Calculated properties

formula	symmetry	case	method	remark	result
cubic magnesium oxide (MgO)	#225	substitutional Hf on the Mg site, charge +1, spin 1/2, about D4h symmetry, nucleus: Mg with 6 O at 2.08 to 2.14 Å, 3.02 Å from the atom with the most spin, mean of 4 alike	DD-PBE0 on HSE06 geometries	the isotropic part lacks core polarization	²⁵Mg isotropic hyperfine coupling constant 0.83 MHz; anisotropic ²⁵Mg hyperfine coupling constant b (A∥ = a + 2b) -0.18 MHz
(-111) facet of monoclinic HfO2 hydroxylated to 2.3 terminal and 2.3 bridging OH sites per nm²	-	band of the bend of OH bonded to two Hf (the higher in wavenumber of 2 such; 2 modes per cell) at the reacting site before the step O-H* + SiH3(NSi2H6) → O-SiH3* + disilazane, lateral cell size 1.3 nm²	rev-vdW-DF2	not checked against measurements	IR intensity per cell with the field normal to the surface 1.4 km/mol
chlorine-on-oxygen substitutional defect in amorphous indium-gallium-zinc oxide (In:Ga:Zn molar ratio of 1:1:2)	-	site-averaged value	DFT (r2SCAN)	a learned potential made the glass; not checked against measurements; some of its traps are shallow in r2SCAN, and may ionise in a larger cell	transition level (+1/-1) below Ec -1.10 eV
fluorinated ZnO(10-10) (wurtzite) with F at 11.9 per nm²	-	surface Zn atom (bonded to 2 O and F, and to 2 F of the adsorbate; 2.5 Å below the adsorbate-free surface's top heavy atom) beside reacted NF3 (split into NO (with O from the slab, with no bond to the surface) and 3 × F (on Zn)), coverage = 0.75/nm2	r2SCAN on r2SCAN+rVV10 geometries	the surface is metastable, as it has a lower form; other products may be lower	ground-state partial charge on Zn from Bader analysis 1.39 e; final-state Bader charge of Zn, including the core-hole charge 1.99 e
Mo at the coincidence interface of Cu(111) with N-terminated wurtzite AlN(000-1)	-	one solute atom per 0.72 nm², matched at 13:9 surface cells, rotated by 13.9°, AlN strained by -2.2% and -2.2%	RPBE	not checked against measurements; an idealized interface, with no sites tried inside the AlN; the cell's two interfaces act on each other across the thin layer	ΔE_seg for the most stable segregation site, bulk Cu substitutional reference (negative = attractive) -0.52 eV
2×1-reconstructed (100) face of germanium with one hydrogen atom chemisorbed on every dimer atom	-	band of the antisymmetric Si-C stretch of CH3 bonded to Si (mixed with the rock of CH3 bonded to Si; 2 modes per cell) at the reacting site after the step Ge-H* + SiMe3(NMe2) → Ge-SiMe3* + HNMe2, lateral cell size 1.3 nm²	rev-vdW-DF2	not checked against measurements; the product may have lower forms	IR intensity per cell with the field normal to the surface 0.5 km/mol
the first transition state in the aqueous oxidation of the Si-Si bond of SiF2-Si on an edge of a ten-atom cage cut from silicon and capped with H, as on a (100) face (a cluster model of silicon) by H2O2 with NH3	-	3 further explicit waters, etchant at 1 mol/L, its parts already together, multistep oxidation; at this point: Si-O forms and 2 H transfers	ωB97M-V/SMD//B3LYP-D4	-	Si(central)–Si(leaving) Wiberg index 0.91; IAO atomic charge at the Si centre 1.21 e; IAO partial charge of the leaving silicon atom -0.01 e; Wiberg index of the developing Si···O bond 0.36
amorphous oxide with a metal composition of In:Ga:Zn = 10:1:1	-	O atom (neighbours In at 2.13 Å (which has 4 O), In at 2.21 Å (5 O), In at 2.38 Å (6 O), In at 2.40 Å (5 O); 2.5 Å from the defect) at an O vacancy (charge +2; the missing O was bonded to 4 In; nearest metals In at 2.3 Å, In at 2.5 Å, In at 2.5 Å, In at 3.1 Å and In at 3.6 Å)	LAK with a full core hole on r2SCAN geometries	such values missed their lab check; a learned potential made the glass	O K-edge absorption onset shift relative to the same atom without the defect -0.11 eV; O K-edge XAS spectral centroid relative to that of the same atom in the absence of the defect -0.31 eV